Formula  Space group  Theory  Remark  Result
Rb3Y2CrO6  C2/m  r2SCAN  the magnetic order is undecided  largest atom-resolved magnetic moment 2.53 μB; magnetic polarization J 0.19 T; energy by which FM order is favored over the best competing order 0.0 meV per magnetic atom
NaMnCrO4  Imma  r2SCAN+U  -  largest atom-resolved magnetic moment 2.79 μB; magnetic polarization J 0.92 T; energy by which FM order is favored over the best competing order 8 meV per magnetic atom
CoGaN2  I-42d  r2SCAN  -  largest atom-resolved magnetic moment 2.28 μB; magnetic polarization J 0.00 T; abs((N_↑ − N_↓)/(N_↑ + N_↓)) at EF 0.0 %; energy by which FM order is favored over the best competing order -175 meV per magnetic atom
Fe2Co2Si  R-3m  r2SCAN  -  largest atom-resolved magnetic moment 2.77 μB; magnetic polarization J 1.75 T; abs((N_↑ − N_↓)/(N_↑ + N_↓)) at EF 27 %; energy by which FM order is favored over the best competing order 155 meV per magnetic atom